Computed values

r2SCAN+rVV10 shifted to the HSE06 gap run on C₁₄H₁₆N₈O₄Pt in P1̄ finished: optical absorption edge at 1 μm⁻¹ (direct transitions only) = 3.81 eV, calculated E_onset − E_g = 0.42 eV, optical absorption edge at 10 μm⁻¹ (direct transitions only) = 4.33 eV, linear absorption coefficient (direct transitions, 589 nm) = 0.00 per μm, photovoltaic efficiency limit of a 0.5 μm film from direct optical transitions = 0.4 %
r2SCAN+rVV10 shifted to the HSE06 gap run on CsKLi₂Te₂ in P4mm finished: optical absorption edge at 1 μm⁻¹ (direct transitions only) = 3.11 eV, calculated E_onset − E_g = 0.12 eV, optical absorption edge at 10 μm⁻¹ (direct transitions only) = 3.60 eV, linear absorption coefficient (direct transitions, 589 nm) = 0.00 per μm, photovoltaic efficiency limit of a 0.5 μm film from direct optical transitions = 3.2 %
r2SCAN shifted to the HSE06 gap run on Na₂PdF₄ in P2₁/c finished: optical absorption edge at 1 μm⁻¹ (direct transitions only) = 4.38 eV, calculated E_onset − E_g = 0.74 eV, optical absorption edge at 10 μm⁻¹ (direct transitions only) = 7.26 eV, linear absorption coefficient (direct transitions, 589 nm) = 0.00 per μm, photovoltaic efficiency limit of a 0.5 μm film from direct optical transitions = 0.2 %
r2SCAN+rVV10 shifted to the HSE06 gap run on Cs₂BaI₂Cl₂ in I4/mmm finished: optical absorption edge at 1 μm⁻¹ (direct transitions only) = 5.03 eV, calculated E_onset − E_g = 0.04 eV, optical absorption edge at 10 μm⁻¹ (direct transitions only) = 5.57 eV, linear absorption coefficient (direct transitions, 589 nm) = 0.00 per μm, photovoltaic efficiency limit of a 0.5 μm film from direct optical transitions = 0.0 %
r2SCAN shifted to the HSE06 gap with spin–orbit coupling run on PbBe2(PO4)2 in P21/c finished: optical absorption edge at 1 μm⁻¹ (direct transitions only) = 5.64 eV, calculated E_onset − E_g = 0.08 eV, optical absorption edge at 10 μm⁻¹ (direct transitions only) = 5.74 eV, linear absorption coefficient (direct transitions, 589 nm) = 0.00 per μm, photovoltaic efficiency limit of a 0.5 μm film from direct optical transitions = 0.0 %
r2SCAN shifted to the HSE06 gap run on CsKPbO₃ in C2/c finished: optical absorption edge at 1 μm⁻¹ (direct transitions only) = 2.97 eV, calculated E_onset − E_g = 0.11 eV, optical absorption edge at 10 μm⁻¹ (direct transitions only) = 3.61 eV, linear absorption coefficient (direct transitions, 589 nm) = 0.00 per μm, photovoltaic efficiency limit of a 0.5 μm film from direct optical transitions = 4.8 %
r2SCAN+rVV10 shifted to the HSE06 gap run on C20H28CoN4O12 in P-1 finished: optical absorption edge at 1 μm⁻¹ (direct transitions only) = 3.96 eV, calculated E_onset − E_g = 0.20 eV, optical absorption edge at 10 μm⁻¹ (direct transitions only) = 4.02 eV, linear absorption coefficient (direct transitions, 589 nm) = 0.00 per μm, photovoltaic efficiency limit of a 0.5 μm film from direct optical transitions = 0.1 %
r2SCAN+U+rVV10 shifted to the HSE06 gap run on TlCaFeCl5 in C2/c finished: optical absorption edge at 1 μm⁻¹ (direct transitions only) = 4.07 eV, calculated E_onset − E_g = 0.39 eV, optical absorption edge at 10 μm⁻¹ (direct transitions only) = 5.81 eV, linear absorption coefficient (direct transitions, 589 nm) = 0.00 per μm, photovoltaic efficiency limit of a 0.5 μm film from direct optical transitions = 0.0 %
r2SCAN+rVV10 shifted to the HSE06 gap run on fluorosilane (SiH₃F) in P2₁/c finished: optical absorption edge at 1 μm⁻¹ (direct transitions only) = 7.69 eV, calculated E_onset − E_g = 0.46 eV, optical absorption edge at 10 μm⁻¹ (direct transitions only) = 8.21 eV, linear absorption coefficient (direct transitions, 589 nm) = 0.00 per μm, photovoltaic efficiency limit of a 0.5 μm film from direct optical transitions = 0.0 %
r2SCAN+U+rVV10 shifted to the HSE06 gap run on Tl₃Mn₂Br₃Cl₄ in Immm finished: optical absorption edge at 1 μm⁻¹ (direct transitions only) = 4.57 eV, calculated E_onset − E_g = 0.35 eV, optical absorption edge at 10 μm⁻¹ (direct transitions only) = 4.92 eV, linear absorption coefficient (direct transitions, 589 nm) = 0.00 per μm, photovoltaic efficiency limit of a 0.5 μm film from direct optical transitions = 0.0 %
r2SCAN+rVV10 shifted to the HSE06 gap run on KNa₃Al₄Se₆ in C2/m finished: optical absorption edge at 1 μm⁻¹ (direct transitions only) = 2.93 eV, calculated E_onset − E_g = 0.28 eV, optical absorption edge at 10 μm⁻¹ (direct transitions only) = 3.50 eV, linear absorption coefficient (direct transitions, 589 nm) = 0.00 per μm, photovoltaic efficiency limit of a 0.5 μm film from direct optical transitions = 5.0 %
r2SCAN+rVV10 shifted to the HSE06 gap run on NaLaCdCl6 in P-31c finished: optical absorption edge at 1 μm⁻¹ (direct transitions only) = 5.78 eV, calculated E_onset − E_g = 0.06 eV, optical absorption edge at 10 μm⁻¹ (direct transitions only) = 5.94 eV, linear absorption coefficient (direct transitions, 589 nm) = 0.00 per μm, photovoltaic efficiency limit of a 0.5 μm film from direct optical transitions = 0.0 %
r2SCAN shifted to the HSE06 gap run on Sr₂Fe₃O₃S₂ in Pbam finished: optical absorption edge at 1 μm⁻¹ (direct transitions only) = 3.12 eV, calculated E_onset − E_g = 0.03 eV, optical absorption edge at 10 μm⁻¹ (direct transitions only) = 3.14 eV, linear absorption coefficient (direct transitions, 589 nm) = 0.00 per μm, photovoltaic efficiency limit of a 0.5 μm film from direct optical transitions = 3.3 %
r2SCAN shifted to the HSE06 gap run on Li₄Zn(NH₂)₆ in C222₁ finished: optical absorption edge at 1 μm⁻¹ (direct transitions only) = 4.43 eV, calculated E_onset − E_g = 0.04 eV, optical absorption edge at 10 μm⁻¹ (direct transitions only) = 5.93 eV, linear absorption coefficient (direct transitions, 589 nm) = 0.00 per μm, photovoltaic efficiency limit of a 0.5 μm film from direct optical transitions = 0.0 %
r2SCAN+rVV10 shifted to the HSE06 gap run on Ba2HfSe4 in P21/m finished: optical absorption edge at 1 μm⁻¹ (direct transitions only) = 3.29 eV, calculated E_onset − E_g = 0.39 eV, optical absorption edge at 10 μm⁻¹ (direct transitions only) = 3.69 eV, linear absorption coefficient (direct transitions, 589 nm) = 0.00 per μm, photovoltaic efficiency limit of a 0.5 μm film from direct optical transitions = 3.2 %
r2SCAN shifted to the HSE06 gap run on Y₃ScO₆ in R3̄ finished: optical absorption edge at 1 μm⁻¹ (direct transitions only) = 6.28 eV, calculated E_onset − E_g = 0.07 eV, optical absorption edge at 10 μm⁻¹ (direct transitions only) = 6.60 eV, linear absorption coefficient (direct transitions, 589 nm) = 0.00 per μm, photovoltaic efficiency limit of a 0.5 μm film from direct optical transitions = 0.0 %